First-principles data

Crystal	Symmetry	Case	Theory	E_vac − E_VBM [eV]
NbRb₂F₆(0001) surface	No. 164	top layer Rb, then 3 F, from the bulk band edges	r2SCAN	2.95
C14H20CoCuN4O12	P-1	(-111) surface, ending in H over H and O, from the bulk band edges	HSE06	5.57
SnSO₄(001) surface	No. 2	top layer half a layer of O, then S, from the bulk band edges	r2SCAN+rVV10	6.62
GaInMnF₆(2-1-14) surface	No. 149	top layer 2 F (out of MnInGaF₄), then F, MnInGaF₂ (out of MnInGaF₄) and F, from the bulk band edges	HSE06	6.86
Sr5Sn2P6	Pbam	(110) surface, ending in Sr over P, Sr and SnP2, from the bulk band edges	r2SCAN+rVV10	2.22
IrMnTiGe(111) surface	No. 216	top layer Mn, then Ge, from the bulk band edges	r2SCAN	3.32
SrGe7P12	R-3	(11-20) surface, ending in Ge over P, from the bulk band edges	HSE06	5.06
Zn₃CdSe₄(114) surface	No. 115	top layer Zn3CdSe4, then Zn3CdSe4, from the bulk band edges	r2SCAN+rVV10	5.92
Zn2GaO2N	Cmc21	(100) surface, ending in ZnO over GaN, from the bulk band edges	r2SCAN	5.83
Ga3VO7	R3m	(11-20) surface, ending in GaO over O, from the bulk band edges	HSE06	9.11
Cd₃HgTe₄(210) surface	No. 215	top layer Hg (out of HgCd), then half a layer of Te, half a layer of Cd and 2 Te, from the bulk band edges	r2SCAN+rVV10	5.17
SnGa₄Sb₂Se(101) surface	No. 121	top layer Sb, then Ga and Sn, from the bulk band edges	r2SCAN+rVV10	4.72
Sr3CaRhO6	R-3c	(02-21) surface, ending in O (out of SrCaO2) over O and Sr, from the bulk band edges	r2SCAN	3.76
La3NbO7	C2221	(110) surface, ending in O over 2 O, from the bulk band edges	HSE06	6.54
NiLa₂BaO₅(010) surface	No. 71	top layer 2 O, then BaLa₂NiO, from the bulk band edges	r2SCAN+U	5.17
Cu2(OH)3Cl	P21/m	(001) surface, ending in Cl over H, from the bulk band edges	r2SCAN+rVV10	5.68